{"compound": "FeCo4Ni5", "space_group": "Cmmm", "method": "DFT (r2SCAN)", "compression modulus [GPa]": 212}
{"compound": "ScKSeS", "space_group": "R3m", "method": "r2SCAN+rVV10", "compression modulus [GPa]": 51}
{"compound": "LuNi3", "space_group": "P-4m2", "method": "DFT (r2SCAN)", "compression modulus [GPa]": 153}
{"compound": "Al₃W", "space_group": "C2", "method": "DFT (r2SCAN)", "compression modulus [GPa]": 144}